Q: What does RPBE on rescaled r2SCAN geometries give for (111) cleavage with Mn replacing Al atoms at the fracture plane in cubic Al (Fm-3m, No. 225) (3.63 Mn per nm² or 1 per 4 primitive cells of the plane, neutral cell, cut between atomic planes 2.30 Å apart) (remark: not checked against measurements)?
A: The Griffith work of fracture after relaxation (both fracture surfaces together) is 1.635 J m-2.

Q: What does HSE06 on r2SCAN geometries give for (211) cleavage of cubic Si (Fd-3m, No. 227) (a cut that shares one atomic plane's atoms between the two sides) (remark: not checked against measurements; may depend on the slab's thickness; the slab may have begun to change phase, so it may depend on the thickness)?
A: The relaxed work of separation W_sep in the 1×1 surface cell (both surfaces combined) is 3.38 J m-2.